compound; symmetry; case; theory; remark; B_0 [GPa]; measured
Pd; Fm-3m; -; DFT (LDA); -; 232; bulk modulus 180 GPa (fcc)
ordered Ga₀.₅Al₀.₅Sb; F4̄3m; -; PET-OMAD-S (machine-learned potential); -; 48; -
Ga₂YN₃; P3̄m1; -; PET-MAD-S 1.6 (machine-learned potential); -; 210; -
TaWCr2P4; Amm2; -; PET-OMat-S (machine-learned potential); -; 198; -
L12 Pd₃Mn; Pm3̄m; -; DFT (PBEsol); -; 184; -
BaBe3O4; P-62c; -; DFT (PBE); -; 133; -
W₂Si₃C₅; I4̄m2; -; PET-OMAD-S (machine-learned potential); -; 229; -
SrIn2SbP; P63mc; on the lattice of CaIn2SbP; DFT (PBE); -; 52; -
ReW₂NbSe₈; Pmm2; -; GFN1-xTB (tight binding); doubtful: it relaxed to a cell whose proportions differ from the given one's by over 8%; 52; -
ordered Sc₀.₈Al₀.₂N; R3̄m; -; MACE-MPA-0 (machine-learned potential); -; 209; -
TiMoRh3Co3; P-4m2; -; MACE-MPA-0 (machine-learned potential); -; 233; -
AlGaP2; R3m; -; DFT (PBE); -; 80; -
wurtzite InN; P6₃mc; -; DFT (r2SCAN); -; 139; bulk modulus 125 GPa (wurtzite, X-ray diffraction)
AgBr; F4̄3m; -; DFT (PBEsol); -; 37; AgBr (rock salt, Fm-3m): bulk modulus 40.5 GPa (single crystal, 300 K, adiabatic, from single-crystal elastic constants, ultrasonic pulse)
L12 PtPd₃; -; -; revPBE; -; 179; -
antiperovskite PdMn₃N; -; -; DFT (PBE); not the ground state; 154; -
Bi₂LiKO₆; R3; -; SevenNet-0+D3(BJ) (machine-learned potential); -; 85; -
HgPb₄SeTe₄; R3m; -; GFN1-xTB (tight binding); -; 89; -
AlBaS₂F; P4/mmm; -; DFT (PBEsol); -; 82; -
Sn₂SrPbO₆; P4/mmm; -; DFT (PBEsol); -; 160; -
ZrBa₂GeO₆; Amm2; lattice fixed to that of Pb₂ZrGeO₆; DFT (PBEsol); -; 131; -
Li3Ga; Fm-3m; -; DFT (PBEsol); -; 29; -
ScIn₃O₆; R3; -; SevenNet-l3i5 (machine-learned potential); -; 156; -
CaSrSbI; Pmmm; -; PET-OMAD-S (machine-learned potential); -; 32; -